1. Ba3GaN3, (0001) film, about 8 Å thick (on the ordered crystal's own axes): DFT (PBEsol) lattice constant a 7.939 Å, mean distance to the nearest neighbour 2.233 Å, height between the outermost atoms 5.732 Å
2. tetragonal HfO<sub>2</sub>: DFT-LDA (remark: doubtful: it includes the strain energy of another functional's geometry) formation energy -3.96 eV per atom; vs expt.: HfO2 (monoclinic, P21/c): formation enthalpy -1144.7 kJ/mol (298 K)
3. (11-20)-oriented Al<sub>2</sub>PAs surface (R3m, #160), 9.9 Å thick: r2SCAN meta-GGA (remark: doubtful: it includes the strain energy of another functional's geometry) surface energy 0.94 J/m²
4. HfZrO<sub>4</sub> (Pban, #50), Y substitutional on Hf, 1 out of 4: mBJ net spin moment of the cell 1 μB, largest spin moment on one atom 0.110 μB
5. Nb<sub>2</sub>W<sub>2</sub>S<sub>5</sub>Se<sub>3</sub> (P3m1, #156), I substitutional on Se (site 2 of 3), 1 out of 9: PBE+D3(BJ) lattice constant a 3.276 Å, lattice constant c 24.78 Å, mean distance from the doped site to its 3 nearest neighbours 2.789 Å, change in volume per atom 1.327 %
6. La2BiO2 (I4/mmm), Sb substituting for Bi, 1 in 5: DFT (PBEsol) substitution energy -0.07 eV
7. Ge<sub>9</sub>Si (R3m, #160), As substitutional on Si, 1 out of 4: DFT (PBEsol) lattice constant a 4.020 Å, lattice constant c 48.82 Å, mean distance from the doped site to its 4 nearest neighbours 2.522 Å, change in volume per atom 1.267 %
8. Sn<sub>2</sub>PbSi (P2<sub>1</sub>/m, #11): DFT-LDA density of states within about 0.2 eV of the Fermi level 0.091 states/eV per atom
9. chalcopyrite CuAlSe2 (I-42d): HSE03 theoretical smallest direct gap 2.060 eV; vs expt.: band gap 2.67 eV (chalcopyrite, 298 K)
10. Al<sub>3</sub>AsSb<sub>2</sub> (P3m1, #156), Si substitutional on Sb (site 1 of 4), 1 out of 12: r2SCAN meta-GGA lattice constant a 4.202 Å, lattice constant c 21.03 Å, mean distance from the doped site to its 4 nearest neighbours 2.435 Å, change in volume per atom -1.647 %
11. GaNbC<sub>2</sub> (P6<sub>3</sub>mc, #186), neutral C vacancy (next to 3 Ga and 1 Nb), supercell size: 32 atoms, reference: pure elements: PW91 (remark: doubtful: it includes the strain energy of another functional's geometry) formation energy 0.37 eV
12. trigonal Ge₃SSeTe (112̄0) surface (P3m1, No. 156), 5.9 Å film: WC ionization energy 4.67 eV